At the r2SCAN+rVV10 level, tetragonal KGaTe₂ (space group I4/mcm, no. 140) shows a density ρ of 4.80 g/cc, an energy relative to competing phases of -54 meV atom⁻¹ and a cohesive energy of 3.08 eV/atom. At the r²SCAN level, orthorhombic LiCuFeO₄ (space group Imma, no. 74) shows a density ρ of 4.41 g/cc, an energy relative to competing phases of 4 meV atom⁻¹ and a cohesive energy of 4.42 eV/atom.